DFT results

Within N12, the (10-11) Ta7Cr6 surface (space group R-3m) (8.4 Å slab) is found to have a workfunction of 3.80 eV.

Within TASK, gold replacing germanium in CdGeP2 chalcopyrite (1/10 substitution) is found to have a theoretical largest gap near EF of 1.432 eV and a theoretical energy of the lowest unoccupied state relative to the highest occupied state of 0.000 eV. In the lab, CdGeP2 (chalcopyrite, I-42d) shows a band gap of 1.72 eV (300 K, direct, undoped).